Computed values

compound & space group & case & functional & result \\
\hline
Mn$_3$B$_4$ & Immm & -0.8% (100) biaxial strain & GGA-PBEsol & d$_{max}$ from B to its first coordination shell 1.748 angstrom; lattice strain perpendicular to the (100) planes 0.696 % \\
iridium monoboride (IrB) & Cmcm & +1.5% (010) biaxial strain & r²SCAN & d$_{max}$ from B to its first coordination shell 2.360 angstrom; lattice strain perpendicular to the (010) planes -1.203 % \\
GaB3N4 & Imm2 & at 4 GPa & r2SCAN+D3(BJ) & d$_{max}$ from B to its first coordination shell 1.578 angstrom; volume change -8.292 % \\
iron monoboride (FeB) & Cmcm & - & GGA-PBEsol & d$_{max}$ from B to its first coordination shell 1.819 angstrom \\
Zr2B3 & Cmcm & - & r²SCAN & d$_{max}$ from B to its first coordination shell 1.849 angstrom \\
BF$_2$ & P2$_1$/c & under an applied pressure of 1 GPa & HSE06+D3 & d$_{max}$ from B to its first coordination shell 1.328 angstrom; volume change -7.842 % \\
tungsten tetraboride (WB$_4$) & Immm & - & r²SCAN & d$_{max}$ from B to its first coordination shell 1.940 angstrom \\
In$_4$GaB$_2$P$_7$ & Imm2 & +3% (010) biaxial strain & r²SCAN & d$_{max}$ from B to its first coordination shell 2.278 angstrom; lattice strain perpendicular to the (010) planes -1.503 % \\
GaB$_2$As$_2$Sb & Imm2 & +0.5% (100) biaxial strain & r²SCAN & d$_{max}$ from B to its first coordination shell 2.310 angstrom; lattice strain perpendicular to the (100) planes -0.393 % \\
Al$_4$B$_2$N$_2$As$_3$P & P1 & under an applied pressure of 5 GPa & HSE & d$_{max}$ from B to its first coordination shell 1.542 angstrom; volume change -3.571 % \\
Al3GaBP5 & Cm & -1% uniaxial strain along [001] & HSE & d$_{max}$ from B to its first coordination shell 2.151 angstrom; average lateral strain 0.309 % \\
CrB-type molybdenum monoboride & - & uniaxially strained by -1.6% along [010] & r²SCAN & d$_{max}$ from B to its first coordination shell 1.849 angstrom; average lateral strain 0.459 % \\
V$_3$B$_4$ & Immm & under an applied pressure of 4 GPa & r²SCAN & d$_{max}$ from B to its first coordination shell 1.749 angstrom; volume change -1.337 % \\
CrB-type niobium monoboride & - & - & r²SCAN & d$_{max}$ from B to its first coordination shell 1.883 angstrom \\
NaB6C & Amm2 & +1% biaxial strain in the (001) plane & HSE & d$_{max}$ from B to its first coordination shell 1.909 angstrom; lattice strain perpendicular to the (001) planes -0.257 % \\
TaTiMn$_4$B$_2$ & Amm2 & uniaxially strained by +2.4% along [100] & GGA-PBEsol & d$_{max}$ from B to its first coordination shell 2.493 angstrom; average lateral strain -0.580 % \\